Computed values

| compound | symmetry | case | theory | result |
|---|---|---|---|---|
| (100)-oriented HgLi2HF6 surface | C2/m | 8.4-Å-thick slab | PET-MAD-S 1.6 (machine-learned potential) | surface energy 0.26 J/m2 |
| IrMgP | Pnma | Zn_Mg, substitution level 1/8 | DFT-r2SCAN | substitution energy 1.38 eV |
| Ga2In3Sc3N8 | C2/m | neutral In_Sc (site 2 of 2), 48-atom host supercell | DFT-HSE06 | calculated widest gap near the Fermi level 2.436 eV; calculated gap between filled and empty levels 2.436 eV |
| Fe2K2Rb4O5 | Cm | - | SOGGA | largest spin moment on one atom 3.218 μB |